Computed values

alpha-CsPbCl3
functional: r2SCAN+rVV10
elastic shear modulus: 11 GPa
E: 29 GPa
experiment: shear modulus = 5.67 GPa (cubic perovskite, single crystal, 323 K, isotropic Hill average from single-crystal elastic constants, ultrasonic pulse)

orthorhombic Ge2 Mn2 Ni1 (space group Pmma, No. 51)
functional: DFT-r2SCAN
total magnetic moment per atom: 1.34 μB/atom

cubic Ga1 Mg1 Mn1 Ni1 (space group F-43m, No. 216)
functional: DFT-r2SCAN
largest atom-resolved magnetic moment: 3.84 μ_B
saturation magnetization: 0.87 T
Fermi-level spin polarization magnitude: 31 %
energy by which FM order is favored over the best competing order: 105.1 meV per magnetic atom

MnScTiO4 (space group C2/m)
functional: r2SCAN+U+rVV10
computed smallest direct band-gap energy E_g,dir: 1.34 eV

hexagonal N2 Se1 Zr2 (space group P63/mmc, No. 194)
functional: DFT-r2SCAN
total magnetic moment per atom: 0.00 μB/atom

tetragonal B1 F4 Na1 (space group I41/a, No. 88)
functional: DFT-r2SCAN
D_calc: 2.85 g cm⁻³
atomization energy per atom: 4.96 eV atom⁻¹
experiment: B1 F4 Na1 (orthorhombic, Cmcm): density = 2.47 g/cm³ (293 K)

triclinic Fe7 K2 O10 (space group P1, No. 1)
functional: r2SCAN+U
volume: 14.0 Å^3/atom

orthorhombic Ba1 O6 Pa1 U1 (space group P212121, No. 19)
functional: r2SCAN+U
D_calc: 7.56 g cm⁻³
decomposition energy (negative if stable): 18 meV per atom

tetragonal B2 Si1 Ta2 (space group P4/mbm, No. 127)
functional: DFT-PBE
total magnetic moment per atom: 0.00 μB/atom

K4V7SbO20 (space group Pc)
functional: r2SCAN+U
volume: 15.1 Å^3/atom

tetragonal Sb1 V1 Zr1 (space group I4/mmm, No. 139)
functional: DFT-r2SCAN
volume: 19.5 Å^3/atom

orthorhombic Bi2 Ca1 (space group Cmcm, No. 63)
functional: DFT-r2SCAN
remark: metallic, and in good metals electrons carry most of the heat
Wiedemann–Franz estimate of the electron thermal conductivity in PBEsol at 300 K: 29.00 W/m-K
Debye sound velocity: 1.61 km s⁻¹
maximum speed of sound in any direction: 3.15 km s⁻¹
min. single-crystal sound speed (all directions): 1.14 km s⁻¹
acoustic impedance Z (polycrystal): 22.4 MRayl
minimum lattice thermal conductivity at 300 K (Cahill model): 0.31 W/m-K

hexagonal Ba1 Cr1 Se3 (space group P63/mmc, No. 194)
functional: r2SCAN+rVV10
D_calc: 5.73 g cm⁻³
decomposition energy (negative if stable): 62 meV per atom
atomization energy per atom: 4.15 eV atom⁻¹
DOS at E_F: 0.92 per eV per atom

orthorhombic Ge1 Se2 Te1 Ti1 (space group Pnma, No. 62)
functional: mBJ
computed E_g^dir − E_g (mBJ): 0.06 eV

half-Heusler LiMgSb (space group F-43m, No. 216)
functional: r2SCAN+rVV10
total magnetic moment per atom: 0.00 μB/atom

rhombohedral Zn (space group R-3m, No. 166)
functional: DFT-r2SCAN
D_calc: 7.23 g cm⁻³
atomization energy per atom: 1.45 eV atom⁻¹
DOS at E_F: 0.204 per eV per atom
experiment: Zn (distorted hcp, P63/mmc): density = 7.14 g/cm³ (298 K); Zn (hcp, P63/mmc): cohesive energy = 1.35 eV per atom

MgBe5N4 (space group P2/m)
functional: DFT-PBE
bulk modulus K: 191 GPa

cubic F6 Fe1 Rb2 Tl1 (space group Fm-3m, No. 225)
functional: r2SCAN+U
D_calc: 4.82 g cm⁻³
decomposition energy (negative if stable): 27 meV per atom

tetragonal As2 Be3 (space group I-42d, No. 122)
functional: BEEF-vdW
D_calc: 3.93 g cm⁻³

La2NiGaI (space group P-6m2)
functional: DFT-r2SCAN
formation enthalpy: -1.01 eV atom⁻¹

cubic Cd1 Ni4 Sc1 (space group F-43m, No. 216)
functional: DFT-r2SCAN
D_calc: 8.23 g cm⁻³
decomposition energy (negative if stable): -73 meV per atom
atomization energy per atom: 4.30 eV atom⁻¹
DOS at E_F: 0.62 per eV per atom

rhombohedral Al2 Cu1 Y1 (space group R-3m, No. 166)
functional: DFT-r2SCAN
formation enthalpy: -0.50 eV atom⁻¹

tetragonal Cs2 O1 (space group I41/amd, No. 141)
functional: DFT-PBEsol
formation enthalpy: -0.98 eV atom⁻¹
experiment: Cs2 O1 (R-3m): formation enthalpy = -82.7 kcal/mol (298 K)

cubic Ba3 Cs1 Ge24 (space group Fm-3m, No. 225)
functional: DFT-r2SCAN
volume: 25.5 Å^3/atom

monoclinic F2 Li1 O2 V1 (space group P21/c, No. 14)
functional: r2SCAN+U
D_calc: 3.44 g cm⁻³
decomposition energy (negative if stable): -4 meV per atom

MnTcO3 (space group Pnma)
functional: r2SCAN+U+rVV10
computed smallest direct band-gap energy E_g,dir: 0.87 eV

monoclinic Mo1 Na2 O4 (space group Pc, No. 7)
functional: DFT-r2SCAN
D_calc: 2.63 g cm⁻³
atomization energy per atom: 4.90 eV atom⁻¹
experiment: Mo1 Na2 O4 (cubic, H1_1 type, Fd-3m): density = 3.6 g/cm³

cubic Ba1 O6 Ra2 W1 (space group Fm-3m, No. 225)
functional: DFT-HSE06
volume: 17.6 Å^3/atom

cubic Ba2 Hf1 O6 Pb1 (space group Fm-3m, No. 225)
functional: DFT-HSE06
volume: 15.0 Å^3/atom

trigonal Cs2 F6 Po1 (space group P-3m1, No. 164)
functional: DFT-HSE06
computed bandgap energy: 6.07 eV

pyrite-type SiP2, nonmagnetic calculation
functional: DFT-r2SCAN
formation enthalpy: -0.14 eV atom⁻¹

orthorhombic beta-LiAlO2
functional: r2SCAN+rVV10
computed bandgap energy: 5.81 eV